First-principles data

[SOGGA] NbZr3 (Pmm2): DOS near E_F (about ±0.2 eV) = 1.168 states/eV per atom, average band velocity magnitude at E_F = 3.455 10⁵ m/s
[HSE] tetragonal TaVMoRu (P4mm, tetragonal): DOS near E_F (about ±0.2 eV) = 0.245 states/eV per atom, average band velocity magnitude at E_F = 4.680 10⁵ m/s
[optB88-vdW] monoclinic Ca2Li3Ga (Cm, monoclinic), cell parameters taken from Ca2Au3Ga: DOS near E_F (about ±0.2 eV) = 0.659 states/eV per atom
[rev-vdW-DF2] orthorhombic Sc2TiCu3 (Cmmm, orthorhombic), cell parameters taken from Sc2TiPd3: DOS near E_F (about ±0.2 eV) = 1.133 states/eV per atom, spin polarization near the Fermi level = 27.04 %, maximum spin magnetic moment on a single atom = 0.550 Bohr magnetons
[r2SCAN-L] trigonal Pd2AuSbSn (P3m1, trigonal): DOS near E_F (about ±0.2 eV) = 0.403 states/eV per atom
[mBEEF] Si7C (P-4m2): DOS near E_F (about ±0.2 eV) = 0.021 states/eV per atom
[r²SCAN] Ti3TaC2As2 (P3m1): DOS near E_F (about ±0.2 eV) = 0.466 states/eV per atom
[HISS] ZrNi6Al (P4/mmm): DOS near E_F (about ±0.2 eV) = 0.395 states/eV per atom
[AM05] tetragonal MgTiCu4In2 (P4/mmm, tetragonal): DOS near E_F (about ±0.2 eV) = 0.343 states/eV per atom
[r²SCAN] orthorhombic TiMoGe2 (Imm2, orthorhombic): DOS near E_F (about ±0.2 eV) = 0.646 states/eV per atom, average band velocity magnitude at E_F = 4.049 10⁵ m/s, direction-averaged Drude plasma frequency = 4.850 eV, orientationally averaged ρλ figure of merit = 10.94 10⁻¹⁶ Ω m²
[WC] hexagonal IrB (P63/mmc, hexagonal): DOS near E_F (about ±0.2 eV) = 0.149 states/eV per atom
[BEEF-vdW] hexagonal YHfPt4Si2 (P-6m2, hexagonal): DOS near E_F (about ±0.2 eV) = 0.212 states/eV per atom